amorphous GaZnO_x (Ga/Zn = 5/1), Ga atom (bonded to 4 O at 1.81 to 1.91 Å), pristine, quenched model 7
functional: r²SCAN
remark: such values missed their lab check; a learned potential made the glass
C_Q(⁷¹Ga): -22.9 MHz
electric-field-gradient (EFG) asymmetry η: 0.34